First-principles data

crystal  space group  system  theory  remark  IP [eV]  expt.
Hg6Si2O7  -  Zn_Hg (site 2 of 2) in a sheet, 16.7% Zn  GGA-PBEsol  -  5.6  -
(001)-oriented monoclinic KSbSe2 surface  #13  12.5 Å film  rev-vdW-DF2  -  5.0  -
(010)-oriented orthorhombic ordered Sn0.25Si0.75 surface  #42  14.4 Å film, hydrogen-capped  GGA-PBEsol  -  4.4  -
(110)-oriented zincblende indium antimonide surface  #216  18.8 Å film  GGA-PBE  -  4.5  ionisation energy 4.77 eV (single crystal, (110) face, photoelectric threshold)
(11-20)-oriented rhombohedral ordered In0.5Al0.5Sb surface  #160  6.8 Å film  HSE06@PBE  -  5.0  -
monoclinic MnPS3 (manganese phosphorus trisulfide)  #12  2D sheet, 1 layer  r²SCAN+rVV10  not the ground state  5.7  -
rhombohedral GeSb2Te4 (GST124)  #160  2D sheet, 2 layers  r²SCAN+rVV10  doubtful  4.2  -
Ga2AlNAs2  Imm2  (010) surface, 7.7 Å film  optB88-vdW  -  4.5  -